Y6Al2N [Fm-3m] / r2SCAN+rVV10 / calculated bandgap 0.0 eV